Simulation summary

Compound; Symmetry; Case; Theory; Result
Li7Sn2; Cmmm, No. 65; cadmium atom occupying a tin lattice site (next to 14 Li), site fraction 1/8; DFT (r2SCAN); density of states within about 0.4 eV of the Fermi level 0.228 states/eV per atom
In5AlP6; P1, No. 1; -; PBE+D3(BJ); "computed widest gap near the Fermi level 0.993 eV; computed gap between filled and empty levels 0.993 eV"